Calculated properties

When CaYCuSi (F-43m) is calculated with r²SCAN+rVV10, the volume is 21 Å³ per atom.

When tetragonal Ti₄Zn (I4/mmm, tetragonal) is calculated with r²SCAN+SOC, the density of states within about 0.2 eV of the Fermi level is 1.227 states/eV per atom.

We ran optB88-vdW on TiSnPtSe6 (P312) (at 1.5 GPa) (remark: without LO-TO splitting) and found that its highest zone-center phonon frequency is 224 cm⁻¹.

When rhombohedral Ga₂Al₃P₃As₂ (R3m, rhombohedral) is calculated with MACE-MPA-0 (machine-learned potential), the elastic constant C44 is 35.35 GPa, the Poisson's ratio (Hill average) is 0.294, the Vickers hardness (empirical estimate) is 6.092 GPa, the longitudinal speed of sound in a polycrystal is 6.270 km/s, the transverse speed of sound in a polycrystal is 3.385 km/s and the elastic Debye temperature is 402.4 K.

We ran GGA-PBEsol on tetragonal NaLaVO₄ (P4/nmm, tetragonal) (ε_[001] = -1.5%, uniaxial) (remark: not the ground state) and found that its volume is 13 Å³ per atom.

When orthorhombic TaV₂C (Cmcm, orthorhombic) is calculated with HSE, the computed band gap is 0.0 eV.

When tetragonal Y₃Co₂Ga (P4/mmm, tetragonal) (biaxially strained by -2.25% in the (001) plane) is calculated with LDA, the density of states within about 0.2 eV of the Fermi level is 0.645 states/eV per atom, the spin polarisation near the Fermi level is 7.45 % and the largest spin moment on one atom is 0.570 μB.

We ran PET-OMAD-S (machine-learned potential) on orthorhombic HfPdAuIn (Imm2, orthorhombic) and found that its highest zone-centre vibration of the computed cell is 156.0 cm⁻¹.